First-principles data

ordered Sc₀.₈In₀.₂N [R3̄m, no. 166], -0.8% isotropic strain within the (0001) plane | GGA-PBEsol | strain energy: 2.225 meV atom⁻¹ | mean biaxial stress (tension positive): -3.882 GPa
ordered Cd₀.₅Hg₀.₅S₀.₅Te₀.₅ [Pmm2, no. 25] | Stillinger-Weber (force field) | bulk elastic modulus: 49 GPa
B1 ZrC, uniaxial strain ε = +4.5% along [001] | PET-MAD-S 1.6 (machine-learned potential) | strain energy: 30.92 meV atom⁻¹ | longitudinal stress in uniaxial tension (+) or compression (−): 15.77 GPa
MnCoPt₃Ni₃ [P4̄m2, no. 115] | MACE-MPA-0 (machine-learned potential) | ΔH_f: -0.16 eV atom⁻¹
V₆FeNi [Pm3̄, no. 200] | MACE-MPA-0 (machine-learned potential) | ΔH_f: -0.17 eV atom⁻¹
Al2PSb [R3m], at 8 GPa | r²SCAN+D3(BJ) | calculated direct gap E_g,dir: 1.118 eV
B₂NSb [R3m, no. 160] | GGA-PBEsol | density of electronic states g(E) within roughly 0.2 eV on either side of the Fermi level: 0.206 states/eV per atom | average electron speed at the Fermi level: 4.828 10⁵ m/s
cinnabar-type CdTe | PBE0 | calculated energy gap: 1.39 eV; vs measured: CdTe (sphalerite, F-43m): band gap 1.5 eV (at Γ)
Sr6GaAs5 [P63/mcm] | GGA-PBEsol | harmonic average of the effective mass of holes over crystal directions: 0.813 m0
Nb2Mo3 [C2/m] | r²SCAN | cell length a: 13.19 Å | lattice parameter b: 4.516 Å | c: 2.789 Å | mass density: 9.562 g cm⁻³ | average nearest-neighbour interatomic distance: 2.750 Å | β (conventional cell): 98.18 deg
TaAs [I4₁md, no. 109], -3% isotropic strain within the (110) plane | GGA-PBEsol | cell volume per atom: 16.3 Å3/atom
MgHf₂Zr [Pmm2, no. 25] | r²SCAN+rVV10 | density of electronic states g(E) within roughly 0.4 eV on either side of the Fermi level: 0.938 states/eV per atom